Sc2CrAu9 (space group P4/mmm, no. 123) was studied in r2SCAN, where its net magnetization equals 0.39 μ_B/atom.
NiRu3Co2 (space group Amm2, no. 38) (under biaxial strain of +4.5% in the (100) plane) was studied in PBEsol, where its net magnetization equals 0.40 μ_B/atom.
La2Co4GeSb3 (space group P-4m2, no. 115) was studied in mBEEF, where its net magnetization equals 0.17 μ_B/atom.
NbMnPt4Al2 (space group P4/mmm, no. 123) was studied in r2SCAN (remark: not the ground state), where its net magnetization equals 0.00 μ_B/atom.
Within r2SCAN, FeCo4Pt (space group P6/mmm, no. 191) is found to have a net magnetization of 1.80 μ_B/atom.
Y3Mn4Ge4 (space group Immm) was studied in PBEsol, where its net magnetization equals 0.88 μ_B/atom.
Within LDA, Fe2PtAl3 (space group P4/mmm) (-1% uniaxial strain along [100]) is found to have a net magnetization of 0.08 μ_B/atom.
Within PBEsol, Cu3Co4Ni5 (space group Pmm2, no. 25) (at p = 15 GPa) is found to have a net magnetization of 0.76 μ_B/atom.
Within PBEsol, BaLuCuFeO5 (space group P4mm, no. 99) (+1.5% [110] uniaxial strain, lateral dimensions fixed) (remark: not the ground state) is found to have a net magnetization of 0.48 μ_B/atom.
Fe3N8 (space group R-3m, no. 166) (FM configuration) was studied in WC, where its net magnetization equals 0.31 μ_B/atom.
Within r2SCAN, Mn7Ni (space group Pmmm) (remark: doubtful) is found to have a net magnetization of 0.34 μ_B/atom.
Within SCAN+rVV10, TmNiGe (space group P6_3/mmc, no. 194) is found to have a net magnetization of 0.60 μ_B/atom.